Computed values

When hexagonal Ta4AlC3 (space group P6_3/mmc) is calculated with DFT-r2SCAN, the cohesive energy is 7.83 eV per atom.